Within DFT (PBEsol), H diffusion along the coincidence interface of Rh(111) with N-terminated TiN(111) (matched at 16:13 surface cells, rotated by 13.9°, TiN strained by -0.4% and -0.4%) (remark: the same calculation in r2SCAN missed its lab check; an idealized interface) is found to have an activation energy including any defect formation (along [-101]) of 0.41 eV, an activation energy including any defect formation (along [1-21]) of 0.41 eV, an activation energy in the easiest direction minus the bulk's of -0.08 eV and an activation energy in the easiest direction minus the bulk's, plus the segregation energy of -0.09 eV.

Within optB88-vdW//rev-vdW-DF2, the reaction Mo(CH2CHCH2)Cp(CO)2* → Mo(cyclo[CCHCHCHCH])(CH2CHCH2)(CO)2* + H* on Mo(110) precovered with 1.7 CH2CHCH2 per nm² (1.75 nm² surface supercell) (remark: the same calculation in rev-vdW-DF2 missed its lab check on clean surfaces' barriers) is found to have an energy of the transition state relative to the gas-phase reactant of -3.31 eV and an energy of the transition state less that on the clean surface, both relative to the gas of 0.50 eV.

An Al-on-Si substitution in Mo₃Si (trimolybdenum silicide) (Pm3̄n) was studied in RPBE + defect scattering theory (remark: not checked against measurements), where its residual resistivity in the dilute limit equals 0.537 μΩ cm per at.%.

Within rev-vdW-DF2, CNH/Rh(111) is found to have a net Bader charge on the adsorbate of -0.27 e, a work function change on adsorption (one adsorbate per 1.01 nm²) of -0.21 eV and a highest harmonic wavenumber of the adsorbate of 3422 cm-1.

Within LAK + Boltzmann transport with a constant relaxation time, Zr5ZnSn3 (P63/mcm) (r2SCAN structure) (remark: the same calculation in r2SCAN missed its lab check on Hall coefficients for a constant mean free path; so anisotropic that a polycrystal's value can lie far from the mean) is found to have an ordinary weak-field Hall coefficient at 295 K (negative if electron-like) (field along a) of -2.59 ×10⁻¹⁰ m³/C, an ordinary weak-field Hall coefficient at 295 K (negative if electron-like) (field along c) of 11.7 ×10⁻¹⁰ m³/C and an ordinary weak-field Hall coefficient at 295 K (negative if electron-like) (averaged over directions) of 2.17 ×10⁻¹⁰ m³/C.

An O atom (bonded to 3 In; 3.05 Å from the defect) at an O vacancy holding one H (charge +1; as H on metal; the missing O was bonded to 3 In and 1 Zn; nearest metals In at 1.9 Å, In at 2.5 Å, In at 2.5 Å, Zn at 2.6 Å and In at 3.3 Å) in amorphous mixed oxide of indium, gallium and zinc in the atomic proportions 5:1:3 was studied in r2SCAN meta-GGA (remark: not checked against measurements; a learned potential made the glass; includes a lasting rearrangement of the glass; without the cell's charged background, about 0.2 eV higher per unit of positive charge; with the core hole its sign may differ), where its initial-state O 1s binding-energy shift (relative to its element's mean in the defect-free film) equals -0.50 eV and its initial-state O 1s binding-energy shift (relative to the same atom without the defect) equals -0.13 eV.

An O atom (bonded to 3 In and 1 Zn at 2.04 to 2.31 Å) in a-InGaZnO₄ at a low density of 4.75 g/cm³ (non-defective cell, melt-quench realization 7) was studied in r2SCAN meta-GGA (remark: such values missed their lab check; a learned potential made the glass), where its quadrupole coupling C_Q of ¹⁷O equals 4.49 MHz and its field-gradient asymmetry η equals 0.46.

An In atom (neighbours O at 2.04, 2.06, 2.16 and 2.27 Å; H at 1.80 Å; nearest metal Zn at 2.78 Å; 1.8 Å from the defect) at interstitial H (charge -1; as H on metal; nearest metals In at 1.8 Å, Zn at 1.8 Å, In at 3.0 Å, Zn at 3.1 Å and Zn at 3.2 Å) in amorphous In-Ga-Zn oxide (In:Ga:Zn = 2:1:2) was studied in LAK ΔSCF on r2SCAN geometries (remark: not checked against measurements; a learned potential made the glass; usually not the lowest form at this charge; without the cell's charged background, about 0.2 eV higher per unit of positive charge), where its core-level In 3d binding-energy shift (relative to its element's mean in the defect-free film) equals -0.47 eV.

The reaction RuO2(OH)(μ-O)* + H2 → RuHO(OH)2(μ-O)* on methylated amorphous SiO2 (a model of SiOCH), with 2.8 Si-CH3 and 1.4 OH per nm², carrying the product of C-H* + RuO4 → C-(RuO4·H)* (1.45 nm² cell, gas at 10 Pa) was studied in transition-state theory on rev-vdW-DF2//r2SCAN+rVV10 (remark: not checked against measurements; one patch of a glass that a learned potential made; the product can fall back, so it assumes a further step that takes 1 s; the slab may have a lower form), where its log10 of the net rate per site in s⁻¹, ignoring competing reactions (150 °C) equals -10.9, its log10 of the net rate per site in s⁻¹, ignoring competing reactions (250 °C) equals -8.3, its log10 of the net rate per site in s⁻¹, ignoring competing reactions (350 °C) equals -7.0 and its log10 of the net rate per site in s⁻¹, ignoring competing reactions (450 °C) equals -7.3.

the gas-phase reaction SnCl3Br → SnCl3 + Br was studied in a collision-limit estimate on ωB97M-V//PBE0-D3(BJ) (remark: not checked against measurements), where its log10 of an upper bound on the high-pressure rate constant in s⁻¹ (200 °C) equals -14.7, its log10 of an upper bound on the high-pressure rate constant in s⁻¹ (300 °C) equals -9.2 and its log10 of an upper bound on the high-pressure rate constant in s⁻¹ (400 °C) equals -5.3.

A F interstitial in MoSi₂ (molybdenum disilicide) (I4/mmm) was studied in r2SCAN meta-GGA (remark: not checked against measurements), where its formation energy relative to that of F's most stable site (extreme Mo-rich limit, where a native defect costs no energy) equals 3.45 eV, its formation energy relative to that of F's most stable site (extreme Si-rich limit, where a native defect costs no energy) equals 4.28 eV and its formation energy relative to that of F's most stable site (chemical potentials midway between their two extremes) equals 1.97 eV.

Within r2SCAN+rVV10, wurtzite-type AlN with calcium substituted on 25% and silicon on 25% of the cation sites (zero stress, one Al₂₄Ca₁₂Si₁₂N₄₈ special quasirandom structure (SQS), single-domain) (remark: this method missed its lab check) is found to have a piezoelectric constant d31 of -3.0 pm/V and a piezoelectric constant d15 of -2.6 pm/V.